Calculated properties

HSE06 ΔSCF on r²SCAN+rVV10 geometries gives a surface Hf atom (bonded to 6 O, and to O of the adsorbate; 1.6 Å below the adsorbate-free surface's top heavy atom; one of 2 alike) beside intact adsorbed Si(OEt)4 on monoclinic HfO$_2$($\bar{1}$11) hydroxylated to 2.3 bridged and 2.3 terminal OH groups/nm² (surface coverage 0.76 nm⁻²) (remark: its lab check passed, but had no case like this; its calibration, in a metal, may not carry over; less sure for a transition metal in a compound) a core-level Hf 4f7/2 binding energy (from the vacuum level of the adsorbate-free surface, calibrated to one measured line) of 21.32 eV.

r²SCAN on r²SCAN+rVV10 geometries predicts that a surface O atom (bonded to Si, and to Si of the adsorbate; level with the adsorbate-free surface's top heavy atom) beside reacted SiPh(OMe)3 (split into C8H11O2Si (on O) and CH3O (on Si)) on dried a-SiO$_2$ with strained, exposed Si atoms and 1.4 free OH groups per nm² (surface coverage 0.69 nm⁻²) (remark: one small patch, and a learned potential made the glass; the surface is metastable, as it has a lower form; other products may be lower) has a Bader charge of O (ground state) of -1.62 e and a Bader charge of O (with the core hole, counting its charge) of -0.91 e.

DD-PBE0 gives the self-trapped-hole peroxide state (q = +2) in low-density amorphous InGaZnO$_4$ (ρ = 4.75 g/cm³) (remark: a learned potential made the glass; not checked against measurements, and a related check on crystals missed) a standard deviation over sites at the top of the valence band of the transition level (+2/0) of 0.13 eV and a standard deviation over sites at the top of the valence band of the transition level above valence band (+2/0) of 0.20 eV.

HISS gives a Ge dangling bond with mixed back-bonding (two Si, one Ge) near SiO$_2$-covered relaxed Si$_{0.5}$Ge$_{0.5}$(001) (in the Si$_{0.5}$Ge$_{0.5}$, 0.5 Å away from interface 2) (remark: one site in one model; the same calculation in HSE06 failed its lab check on Si and SiC) a transition level above valence band of Si0.5Ge0.5 (0/-1) of 0.44 eV.